| formula | space group | system | functional | CBM effective mass [mₑ] |
|---|---|---|---|---|
| trigonal ordered Mg₀.₅Zn₀.₅O | P3̄m1 | -1.2% uniaxial strain parallel to [112̄0] | LDA | 0.30 |